DFT results

With r2SCAN meta-GGA, we obtain for Hg substituting for Al at the Σ7 (321)[-111] symmetric tilt grain boundary in fcc Al (one Hg atom per 0.30 nm² of boundary, pulled along its normal at 0 K with the lateral lattice held, 52-site bicrystal 4.9 Å across at its narrowest with boundaries 14 Å apart, strain counted from the clean bicrystal's length) (remark: a rearranged structure's, as its atoms slid first) a distance between the Al-Al neighbours that the load stretches most (at the highest stress) of 4.17 Å, a radius of the largest void, to the nearest nucleus (at the highest stress) of 2.5 Å and a largest lateral slip between neighbouring atoms (at the highest stress) of 1.4 Å.